Li2Te·2H2O (space group Cmmm); r2SCAN+rVV10; average volume per atom 13 Å³/atom